Computed values

Crystal & Space group & Case & Method & Remark & Result & experiment \\
\hline
(11$\bar{2}$0) BiPd surface & P6$_{3}$/mmc, No. 194 & thickness t = 6.4 Å & DFT (PBEsol) & - & γ$_{surf}$ 0.90 J/m^2 & - \\
ordered W$_{0.75}$Mo$_{0.25}$O$_{3}$ & P4mm, No. 99 & - & MACE-MPA-0 (machine-learned potential) & - & average volume per atom 14.5 Å^3/atom & - \\
CrF$_{3}$ & R$\bar{3}$c, No. 167 & - & PBE0 & - & calculated largest energy gap near the Fermi level 5.402 eV; calculated energy gap between occupied and unoccupied states 5.402 eV; maximum local spin moment 2.868 Bohr magnetons & ordered moment = 3 μB (rhombohedral VF3 type, for Cr, neutron diffraction) \\
(0 1 0) In$_{2}$AuSb$_{3}$ surface & Imm2, No. 44 & thickness t = 14.0 Å & DFT (PBEsol) & - & work function Φ 4.66 eV & - \\
(1 0 0) D022 TaAl$_{3}$ surface & - & thickness t = 9.7 Å & rSCAN & - & calculated band gap 0.00 eV & bulk TaAl3 (I4/mmm): band gap = 0 eV (metallic, no gap) \\
Mg4ZnO5 & Immm & - & DFT (PBE) & - & conduction-band effective mass 0.32 m_e & - \\
(11$\bar{2}$0) CdScInO$_{4}$ surface & R3m, No. 160 & thickness t = 3.5 Å & r2SCAN meta-GGA & - & ionization potential (IP) 6.23 eV & - \\
In3Ga2AlAs6 & P-4m2 & Ge substituting for As (site 2 of 3), 1 in 12 & SevenNet-l3i5 (machine-learned potential) & - & ΔE$_{sub}$ 0.73 eV & - \\
CaB6 & Pm-3m & (110) surface, 8.8 Å film & r2SCAN meta-GGA & - & work function Φ 5.15 eV & CaB6 (Pm-3m): work function = 2.86 eV (thermionic emitter) \\
Sn2GeSi9 & P31m & - & DFT (PBE) & - & heat of formation 0.11 eV/atom & - \\
(0 0 1) cubic Ti$_{2}$C surface & - & thickness t = 4.3 Å & DFT-LDA & - & ionization potential (IP) 3.95 eV & - \\
TiMoC & P3m1, No. 156 & point defect Ti$_{i}$[0], calculated in a cell of 27 atoms & WC & - & average DOS within approximately ±0.4 eV of the Fermi level 0.523 states/eV per atom & - \\
(11$\bar{2}$0) ordered PbSe$_{0.5}$Te$_{0.5}$ surface & R$\bar{3}$m, No. 166 & thickness t = 9.0 Å & LAK & - & CBM depth below vacuum 3.58 eV & - \\
L12 AlCu3 & Pm-3m & - & EAM (force field) & - & average volume per atom 12.0 Å^3/atom & - \\
(1 1 0) zinc-blende Si$_{0.5}$Sn$_{0.5}$ surface & - & H-terminated 6.4 Å slab & DFT (PBEsol) & - & calculated band gap 1.40 eV & - \\
ZrHfCN & I$\bar{4}$m2, No. 119 & - & WC & - & average DOS within approximately ±0.4 eV of the Fermi level 0.224 states/eV per atom & - \\
(11$\bar{2}$0) LaAl$_{2}$Ge$_{2}$ surface & P$\bar{3}$m1, No. 164 & thickness t = 6.5 Å & MACE-MPA-0 (machine-learned potential) & - & γ$_{surf}$ 0.82 J/m^2 & - \\
ordered Hf$_{0.5}$Zr$_{0.5}$ & P$\bar{6}$m2, No. 187 & - & DFT (PBE) & doubtful: the average over energy may be far from the value at the Fermi level itself, and can even change the other way & average DOS within approximately ±0.4 eV of the Fermi level 1.006 states/eV per atom & - \\
MgZnSnO4 & Imma & - & MACE-MPA-0 (machine-learned potential) & - & Voigt–Reuss–Hill shear modulus 58.74 GPa; Young's modulus (Voigt–Reuss–Hill average) 156.0 GPa; highest zone-center phonon frequency of the computed cell 649.8 1/cm; ΔE$_{mix}$ vs. Fd$\bar{3}$m Zn$_{2}$SnO$_{4}$ and Fd$\bar{3}$m Mg$_{2}$SnO$_{4}$ -5.347 meV/atom; Poisson's ratio (Hill) 0.328; v$_{L}$ (polycrystal) 6.469 km s⁻¹ & - \\
half-Heusler HfPtGe & F$\bar{4}$3m, No. 216 & - & PET-MAD-S 1.6 (machine-learned potential) & - & heat of formation -1.06 eV/atom & - \\
CdZn2S3 & P3m1 & - & DFT (PBEsol) & - & unit-cell edge length a 3.879 Å; lattice parameter c 19.26 Å & - \\
(0 0 1) scheelite-type RbTcO$_{4}$ surface & I4$_{1}$/a, No. 88 & thickness t = 13.1 Å & HSE06 hybrid DFT & - & calculated band gap 4.90 eV & - \\
ordered InAs$_{0.8}$Sb$_{0.2}$ & I$\bar{4}$m2, No. 119 & - & DFT-LDA & doubtful: it includes the strain energy of another functional's geometry & heat of formation -0.19 eV/atom & - \\
ordered CoI$_{0.5}$Cl$_{1.5}$ & - & isolated sheet & optB86b-vdW & - & total magnetic moment per atom 0.97 μ_B/atom & - \\
CsRbF2 & R-3m & - & PET-OMAD-S (machine-learned potential) & - & average volume per atom 24.2 Å^3/atom & - \\
AuBe & P2$_{1}$3, No. 198 & point defect In$_{Au}$, 1 out of 16 & DFT (PBEsol) & - & unit-cell edge length a 4.679 Å; average distance from the dopant site to its 7 nearest neighbors 2.698 Å; ΔV$_{atom}$/V$_{atom}$ 1.229 % & - \\
Ba$_{2}$CaPbTi$_{4}$O$_{12}$ & I4mm, No. 107 & - & r2SCANh & doubtful: it includes the strain energy of another functional's geometry & ΔE$_{mix}$ vs. P4mm BaPbTi$_{2}$O$_{6}$ and P4mm BaCaTi$_{2}$O$_{6}$ 1.959 meV/atom & - \\
BaCa$_{2}$Sb$_{2}$ & P$\bar{3}$m1, No. 164 & point defect V$_{Ca}$[0], calculated in a cell of 30 atoms & DFT (PBEsol) & doubtful: the moment doesn't fit the electron count, so bands are partly filled on this k-mesh & calculated largest energy gap near the Fermi level 1.398 eV; calculated energy gap between occupied and unoccupied states 0.000 eV & - \\
ScInAl$_{2}$O$_{6}$ & R3, No. 146 & - & DFT (PBE) & - & conduction-band effective mass 0.40 m_e & - \\
LaCuSb2 & P4/nmm & (100) surface, 6.5 Å film & PBE+D3 & doubtful: it includes the strain energy of another functional's geometry & γ$_{surf}$ 1.13 J/m^2 & - \\
(1 1 1) Pd surface & Fm$\bar{3}$m, No. 225 & thickness t = 8.9 Å & r2SCAN+SOC & - & calculated band gap 0.00 eV & bulk Pd (Fm-3m): band gap = 0 eV (a metal, no gap) \\
1T-HfS$_{2}$ & - & isolated sheet, 3-layer stack & r2SCAN meta-GGA & - & directional harmonic mean hole mass ⟨1/m$_{h}$*⟩⁻¹ 0.312 m_e & - \\